Calculated properties

amorphous InGaZnO4 (cooled at 3 K/ps), In atom (bonded to 6 O; 3.99 Å from the defect) at interstitial H (charge -1; as H on metal; nearest metals Zn at 1.5 Å, Ga at 2.5 Å, Ga at 2.7 Å, In at 2.9 Å and Ga at 3.0 Å) | LAK on r²SCAN geometries (remark: such values missed their lab check, which had only other elements; a learned potential made the glass; usually not the lowest form at this charge; includes a lasting rearrangement of the glass) | QCC C_Q for In-115: 160 MHz